## Sc2NbB6 (P6/mmm)
DFT-r2SCAN results
room-temperature resistivity: 8.8 μΩ-cm

## Sc3PdAg2 (P4/mmm)
DFT-PBEsol results
room-temperature resistivity: 22.1 μΩ-cm

## TiNb3C2P2 (P3m1)
DFT-PBEsol results
room-temperature resistivity: 15.1 μΩ-cm

## TiVB4 (Immm)
DFT-r2SCAN results
room-temperature resistivity: 7.5 μΩ-cm

## CaZnSi (I41md)
DFT-PBEsol results
room-temperature resistivity: 44.0 μΩ-cm

## TiWNiAl (F-43m)
DFT-PBEsol results
remark: doubtful
room-temperature resistivity: 73.8 μΩ-cm

## LaLuP2 (P4/mmm)
DFT-PBEsol results
remark: doubtful
room-temperature resistivity: 61.1 μΩ-cm

## PtAu2Zn (P4/mmm)
DFT-PBEsol results
room-temperature resistivity: 9.9 μΩ-cm

## Cu2AgZn (Pm)
DFT-PBEsol results
room-temperature resistivity: 4.0 μΩ-cm

## Ti3C2Ge (P63/mmc), +1.6% biaxial strain in the (0001) plane, other dimensions held
DFT-PBEsol results
room-temperature resistivity: 16.7 μΩ-cm
experimental value: unstrained Ti3C2Ge (MAX phase, P63/mmc): resistivity 28 μΩ cm (300 K, residual resistivity ratio 5.6)

## Y3CuZn2Al3 (P-62m)
DFT-PBEsol results
room-temperature resistivity: 60.1 μΩ-cm

## Ta2WMoC4 (Pmm2), on the lattice of Ta2WMoN4
DFT-r2SCAN results
room-temperature resistivity: 61.3 μΩ-cm

## Ti2HfMo2 (R-3m), on the lattice of Ti2TaMo2
DFT-r2SCAN results
room-temperature resistivity: 51.0 μΩ-cm

## Zr2NTe (P63/mmc)
DFT-PBEsol results
room-temperature resistivity: 22.4 μΩ-cm

## TaGeSi (P4/mmm)
DFT-r2SCAN results
room-temperature resistivity: 11.0 μΩ-cm
experimental value: TaGeSi (P6222): resistivity 60 μΩ cm (298 K)

## Zr2AlC MAX phase (P63/mmc)
DFT-PBEsol results
room-temperature resistivity: 19.4 μΩ-cm